Calculated properties

triclinic CuBiW2O8 in P1, no. 1 (ε_biax = +1% in the (001) plane) was studied in DFT-r2SCAN, where its energy relative to the unstrained structure equals 1.503 meV atom⁻¹ and its average of the two in-plane principal stresses (tension taken as positive) equals 1.801 GPa. Within DFT-PBEsol, cubic Cs2LiAlCl6 in Fm-3m, no. 225 (at 1 GPa) (remark: without LO-TO splitting) is found to have an ω_max(Γ) of 346 cm^-1. Within DFT-PBEsol, triclinic RbAsCl3F in P1, no. 1 (ε_biax = -1.5% in the (001) plane) is found to have a crystallographic density Dx of 2.671 g cm⁻³ and an avg. NN distance rNN of 2.320 Å. hexagonal Zr5NbN6 in P-6m2, no. 187 was studied in DFT-PBEsol, where its atomic volume equals 11.5 Å³/atom. Within PET-MAD-S 1.6 (machine-learned potential), Nb2RuMo in C2/m is found to have an enthalpy of formation of -0.11 eV/atom. Within AM05, tetragonal Ag2Rh5 in I4/mmm, no. 139 (+3% strain applied along the [001] axis) is found to have a DOS within ~0.2 eV of EF of 1.183 states/eV per atom. rhombohedral MoSTe in R3m, no. 160 was studied in evGW0@r²SCAN, where its theoretical bandgap equals 0.90 eV. Within DFT-r2SCAN, orthorhombic In2AlBAs4 in Amm2, no. 38 (at 4 GPa) is found to have a longest center-to-vertex distance in the B coordination polyhedron of 2.269 Å and a relative volume change of -4.942 %. Within WC, cubic Sc3NbO in Pm-3m, no. 221 is found to have a DOS within ~0.4 eV of EF of 1.099 states/eV per atom. Within DFT-PBEsol, CoAlSi in P21/m is found to have a longitudinal acoustic velocity (polycrystalline average) of 7.490 km/s, a polycrystalline transverse sound velocity of 4.216 km/s and a Debye temperature (elastic) of 588.8 K. Within DFT-r2SCAN, VReP2 in P-3m1 is found to have a DOS within ~0.2 eV of EF of 0.506 states/eV per atom, a Fermi velocity averaged over the Fermi surface of 4.270 10⁵ m/s, a directionally averaged bare plasma frequency of 4.673 eV, a ħω_p,ab of 4.568 eV, a ħω_p,c of 4.876 eV and a direction-averaged ρλ of 11.38 10⁻¹⁶ Ω m². monoclinic K3AlGa2Sb3H3 in Cm, no. 8 was studied in DFT-PBEsol, where its electron band mass equals 0.10 m_e. orthorhombic Zr2NbCo2 in Immm, no. 71 (ε_biax = +3.6% in the (001) plane) was studied in DFT-r2SCAN, where its DOS within ~0.2 eV of EF equals 0.822 states/eV per atom, its energy relative to the unstrained structure equals 35.43 meV atom⁻¹ and its average of the two in-plane principal stresses (tension taken as positive) equals 9.058 GPa. MgCdZn4Se2Te4 in C222 was studied in mBJ, where its theoretical direct gap Eg,dir equals 2.289 eV. Within DFT-HSE06, monoclinic In3Al2As2NP2 in Cm, no. 8 is found to have an In3Al2N3P2–In3Al2As3P2 mixing energy (Cm endmembers as reference) of 6.634 meV atom⁻¹. Within DFT-r2SCAN, Be2CdZnTe4 in I-4 is found to have an atomic volume of 26.8 Å³/atom.